DFT results

We ran r2SCAN on the Sn5Mo (100) surface (space group I4/mcm, tetragonal) (7.1 Å thick film) and found that its specific surface energy is 0.73 J/m2.

When the (100) surface of HfTa2N (space group P4/nmm) (8.1 Å film) is calculated with HSE06 (remark: doubtful: it includes the strain energy of another functional's geometry), the specific surface energy is 2.67 J/m2.

When the ZnCuTi4 (110) surface (space group P4/mmm, tetragonal) (4.1 Å thick film) is calculated with optPBE-vdW (remark: doubtful: it includes the strain energy of another functional's geometry), the specific surface energy is 1.85 J/m2.

When the Co4ZrP2 (001) surface (space group P42/mnm, tetragonal) (5.2 Å thick film) is calculated with HSE06 (remark: doubtful: it includes the strain energy of another functional's geometry), the specific surface energy is 2.10 J/m2.

We ran LDA on the (10-10) surface of Cu5Si (space group P-62m) (11.4 Å film) (remark: doubtful: it includes the strain energy of another functional's geometry) and found that its specific surface energy is 1.86 J/m2.

When the Ni5Ru (010) surface (space group Pmmn, orthorhombic) (7.5 Å thick film) is calculated with PET-OMat-S (machine-learned potential), the specific surface energy is 2.24 J/m2.

When the GaNiPtRh (110) surface (space group F-43m, cubic) (4.2 Å thick film) is calculated with N12 (remark: doubtful: it includes the strain energy of another functional's geometry), the specific surface energy is 1.80 J/m2.

We ran vdW-DF3-opt2 on the Ga2AgAsSe2 (100) surface (space group I-4m2, tetragonal) (10.0 Å thick film) (remark: doubtful: it includes the strain energy of another functional's geometry) and found that its specific surface energy is 0.54 J/m2.

We ran PBEsol on the RuLiO3 (11-20) surface (space group R-3c, rhombohedral) (10.1 Å thick film) and found that its specific surface energy is 1.16 J/m2.

When the (100) surface of Li2TlAsS4 (space group I-42m) (13.2 Å film) is calculated with r2SCAN+SOC (remark: doubtful: it includes the strain energy of another functional's geometry), the specific surface energy is 0.29 J/m2.

When the NiLa3 (100) surface (space group Pnma, orthorhombic) (10.5 Å thick film) is calculated with PBEsol, the specific surface energy is 1.00 J/m2.

We ran LDA on the NbHf2C3 (001) surface (space group I4/mmm, tetragonal) (6.8 Å thick film) (remark: doubtful: it includes the strain energy of another functional's geometry) and found that its specific surface energy is 2.09 J/m2.